{"compound": "NaPoSe2 (1 0 1) surface", "space_group": "I41/amd", "system": "5.3 Å thick layer", "method": "HSE", "remark": "doubtful", "workfunction [eV]": 4.61}